Simulation summary

HfO<sub>2</sub> (amorphous, bare surface), O atom (in C5H7O2; bonded to C, and to Hf of the surface; one of 2 alike) of reacted acetylacetone (enol) (split into C5H7O2 (on Hf) and H (on O)), θ = 0.84 nm⁻² by r2SCAN on r2SCAN+rVV10 geometries (remark: one small patch, and a learned potential made the glass; other products may be lower) -> initial-state Bader charge of O (no core hole) -1.25 e, final-state partial charge on O from Bader analysis, including the charge of the core hole -0.74 e, adsorbate Bader electron gain in the core-hole state (overstates charge transfer) 0.18, highest minus lowest initial-state O 1s core-level shift (CLS) among like atoms 0.12 eV